α-cristobalite SiO2(101) with 4.9 single silanols per nm², surface O atom (bonded to Si, and to Zr of the adsorbate; 0.4 Å below the adsorbate-free surface's top heavy atom) beside reacted Zr(OiPr)4 (turned into C12H29O4Zr (with H from the slab, on O)), coverage 0.61 per nm² | HSE06 ΔSCF on r²SCAN+rVV10 geometries (remark: its lab check passed, but had no case like this; other products may be lower) | binding energy Eb of the oxygen 1s level with respect to the vacuum level of the surface without adsorbates (calibrated to one measured line) 535.68 eV | ΔBE(O 1s) vs. the substrate peak -2.28 eV
amorphous HfO2 surface with OH at an areal density of 6.7 nm⁻², surface O atom (bonded to H and Hf, and to Hf of the adsorbate; accepting an H bond from O; 2.1 Å below the adsorbate-free surface's top heavy atom) beside the adsorbed product of the step O-Hf(NMe2)3* + H2O → O-Hf(NMe2)2(OH)* + HNMe2 (earlier: Hf(NMe2)4 binds at O-H and loses NMe2 as HNMe2), coverage 0.84 per nm² | HSE06 ΔSCF on r²SCAN+rVV10 geometries (remark: its lab check passed, but had no case like this; one small patch, and a learned potential made the glass; the product may have lower forms) | binding energy Eb of the oxygen 1s level with respect to the vacuum level of the surface without adsorbates (calibrated to one measured line) 536.21 eV | ΔBE(O 1s) vs. the substrate peak 1.86 eV